Computed values

When a (110)-oriented Al4PtIr3 surface (#123) (4.1-Å-thick slab) is calculated with MS-PBEl, the density of states within about 0.2 eV of the Fermi level is 0.618 states/eV per atom.
We ran BEEF-vdW on a (001)-oriented TaSi surface (#198) (7.5-Å-thick slab) and found that its density of states within about 0.2 eV of the Fermi level is 0.507 states/eV per atom.